DFT results

| Compound | Symmetry | Method | Result |
|---|---|---|---|
| NbMoTe4 | Pm | r2SCAN+rVV10 | states at Fermi level with spin-orbit coupling 0.22 per eV per atom |
| C15H12N6OPbS2 | P-1 | r2SCAN+rVV10 | mean Bader basin volume (Pb) 23.0 Å³; mean Bader basin volume (C) 9.9 Å³; mean Bader basin volume (O) 15.2 Å³; mean Bader basin volume (N) 15.6 Å³; mean Bader basin volume (H) 5.7 Å³; mean Bader basin volume (S) 32.4 Å³ |